We ran PBEsol on Fe substituting for Cu in Ca3Cu2Al7 (C2/m) (1 in 6) and found that its lattice constant a is 9.575 Å, its lattice constant b is 5.526 Å, its lattice constant c is 9.090 Å, its mean distance from the doped site to its 6 nearest neighbours is 2.495 Å and its change in volume per atom is -0.213 %.
We ran r²SCAN on Al on the Be site (site 1 of 2) in BeP$_{2}$ (#15) (1 in every 8 substituted) and found that its lattice constant a is 10.13 Å, its lattice constant b is 10.11 Å, its lattice constant c is 7.988 Å, its mean distance from the doped site to its 4 nearest neighbours is 2.318 Å and its change in volume per atom is 2.686 %.
When a (001) film of FeCoNi (about 11 Å thick (on the ordered crystal's own axes), with Cu for the outermost Fe) is calculated with HISS (remark: doubtful: the cells may be in different spin or electronic states, so their differences needn't come from the stated change), the density of states within about 0.2 eV of the Fermi level is 0.232 states/eV per atom and the spin polarisation near the Fermi level is -19.50 %.
We ran r2SCAN+rVV10 on MnB (#141) and found that its density of states within about 0.4 eV of the Fermi level is 0.336 states/eV per atom, its spin polarisation near the Fermi level is -0.36 % and its largest spin moment on one atom is 2.335 μB.
When Zn$_{2}$HgS$_{3}$(1 1 0) (#36) (7.6 Å thick film) is calculated with r²SCAN, the ionization energy is 6.26 eV.
When ZnMg$_{5}$O$_{6}$ (#155) is calculated with r2SCAN+rVV10, the theoretical widest gap near the Fermi level is 3.353 eV and the theoretical gap between filled and empty levels is 3.353 eV.
When MoWSnSe$_{3}$S$_{3}$ (#8) is calculated with LDA (remark: doubtful: it includes the strain energy of another functional's geometry), the formation energy is -0.51 eV per atom.
We ran HSE06 on a (100) thin film of ScSrP (about 10 Å thick, orientation given in the ordered crystal's axes, with tin in place of the outermost scandium) and found that its density of states within about 0.2 eV of the Fermi level is 0.613 states/eV per atom.